The (S_N–B_Al) defect complex in wurtzite aluminum nitride (charge 0, spin 1/2, about Cs symmetry, nucleus: Al with 4 N at 1.90 to 1.97 Å, 3.24 Å from the atom with the most spin) was studied in PBEsol on HSE06 geometries (remark: this charge is never the stable one), where its ²⁷Al quadrupolar coupling constant equals 2.91 MHz and its spin density integrated over the atom's Voronoi cell equals 0.028 electrons. Mg on Al's site next to Y on Al's site in alpha-Al2O3 (space group R-3c) (charge 0, spin 1/2, about C1 symmetry, nucleus: Al with 6 O at 1.85 to 1.98 Å, 1.87 Å from the atom with the most spin) was studied in HSE06 hybrid DFT, where its ²⁷Al quadrupolar coupling constant equals -1.86 MHz, its η_Q equals 0.60, its spin density integrated over the atom's Voronoi cell equals -0.006 electrons, its s-orbital spin population in the atom's PAW sphere equals -0.002 electrons, its PAW-sphere p spin population of the atom equals -0.004 electrons and its d-orbital spin population in the atom's PAW sphere equals -0.001 electrons.